HSE06 ΔSCF on r2SCAN geometries run on amorphous indium gallium zinc oxide with an atomic ratio of In:Ga:Zn = 2:1:2, O atom (neighbours Zn at 1.88 Å (which has 4 O), Zn at 1.93 Å (3 O), In at 2.03 Å (5 O); 2.92 Å from the defect) at an O vacancy holding one H (charge -1; as H on metal; the missing O was bonded to 2 In and 2 Zn; nearest metals In at 2.0 Å, Zn at 2.0 Å, In at 2.1 Å, Zn at 2.3 Å and Ga at 3.4 Å) (remark: not checked against measurements; a learned potential made the glass; it may ionize in a larger cell; metals trap two of the electrons, and in HSE06 such forms are almost never as stable as charge +1; without the cell's charged background, about 0.2 eV higher per unit of positive charge) finished: core-electron binding energy shift ΔCEBE of O 1s from the O mean in the defect-free film = -0.78 eV
HSE06//r2SCAN+rVV10 run on hydroxylated MgO(111), with 13.1 bridging OH per nm², after replacing 3.3 OH per nm² by F, reaction OH(surface) + 1/2 F2(g) → F(surface) + 1/2 O2(g) + 1/2 H2(g), 0.92 nm² cell (remark: not checked against measurements) finished: mean differential reaction energy over the range from zero to this coverage = -1.23 eV
B3LYP-D4/C-PCM run on Si–N bond-breaking reaction between H2PO4⁻ and a cluster mimicking silicon nitride (Si(OH)F2-NHSiH3) under aqueous conditions, 3 additional explicit water molecules, 1 M etchant, associative mechanism (remark: this method missed its lab check; ωB97M-V's Si-N barriers are far below those from measured etch rates) finished: free-energy increase ΔG at 25 °C between the two states identified by ωB97M-V as setting the barrier = 17.1 kJ/mol
rev-vdW-DF2 run on α-cristobalite SiO2(101) with 4.9 single silanols per nm², band of the antisymmetric Si-O stretch of O bonded to two Si and Y (one mode per cell) at the reacting site after the step Y-O-H* + HfCl4 → Y-O-HfCl3* + HCl (earlier: YCp3 binds at O-H and loses Cp as CpH, then H2O replaces the grafted group's Cp with OH, releasing CpH (twice)), 1.6 nm² cell (remark: such values missed their lab check in r2SCAN+rVV10; one OH had gained or lost an atom beforehand, which the equation doesn't show; the product may have lower forms) finished: harmonic frequency = 1007 cm⁻¹
r2SCAN run on TaC in Fm-3m, #225, sodium impurity atoms dissolved, chemical-potential range limited by precipitation of the pure elements or by vacancies forming spontaneously, without other compounds as competing phases (remark: this method missed its lab check) finished: equilibrium activation energy for diffusion by the Ta vacancy mechanism, relative to its most stable site (Ta-rich limit) = 8.07 eV, equilibrium activation energy for diffusion by the Ta vacancy mechanism, relative to its most stable site (C-rich limit) = 7.44 eV
LAK on r2SCAN geometries run on amorphous In-Ga oxide (In:Ga = 2:1), O atom (bonded to 3 In at 2.06 to 2.13 Å), defect-free, quenched sample 4 (remark: such values missed their lab check; a learned potential made the glass) finished: C_Q (e²qQ/h) of ¹⁷O = 4.98 MHz
rev-vdW-DF2 run on atomic Cl adsorbed on Ni-terminated δ-Ni2Si(100) (axes b < a < c) precovered with 22.9 Ni per nm², periodic surface cell of 1.05 square nanometres finished: shortest Cl-Ni distance (adsorbate Cl, surface Ni) = 2.20 Å
r2SCAN run on α-Ga2O3 (R-3c) doped with Ta on 3.12% of the Ga sites (1.3×10²¹ cm⁻³), neutral dopants repeated periodically, r2SCAN lattice constants of the undoped host, site symmetry 1, SOC neglected (remark: not checked against measurements; another form is close in energy, and other methods may prefer it) finished: Fermi level position above the CBM (pristine host, same electron density, compensating jellium) = 1.284 eV
binary-encounter-Bethe (BEB) theory on G0W0 levels//ωB97X-D3(BJ) run on gaseous ZrF(OH), name: fluoro(hydroxo)zirconium (remark: not checked against measurements; a ground state's spin is unsure) finished: electron-impact total ionization cross section (TICS) at 50 eV = 8.31 Å², electron-impact total ionization cross section (TICS) at 70 eV = 8.79 Å², electron-impact total ionization cross section (TICS) at 100 eV = 8.67 Å², electron-impact total ionization cross section (TICS) at 200 eV = 7.14 Å², electron-impact total ionization cross section (TICS) at 500 eV = 4.36 Å², electron-impact total ionization cross section (TICS) at 1000 eV = 2.69 Å²
ωB97M-V//ωB97X-D3(BJ) run on the gas-phase protolysis WBr3F2 + HF → WBr2F3 + HBr finished: Eckart tunneling coefficient of the highest-lying transition state at 100 °C = 1, Eckart tunneling coefficient of the highest-lying transition state at 200 °C = 1, Eckart tunneling coefficient of the highest-lying transition state at 300 °C = 1, Eckart tunneling coefficient of the highest-lying transition state at 400 °C = 1
rev-vdW-DF2 run on reaction Ir(CH2CHCHCH2)(Cp)* → Ir(CH2CHCCH2)(Cp)* + H* on Ir(111) precovered with 1.9 (Cp) per nm², periodic surface cell of 1.61 square nanometres (remark: this method missed its lab check on clean surfaces' barriers; the layer has a lower arrangement that the search missed; it binds differently on the clean surface) finished: ΔE_TS relative to the clean surface (gas-phase reference for both) = 0.16 eV
optB88-vdW//rev-vdW-DF2 run on the reaction COOH* → COH* + O* on Rh(100) (remark: not checked against measurements) finished: reaction energy with each species adsorbed separately = 0.11 eV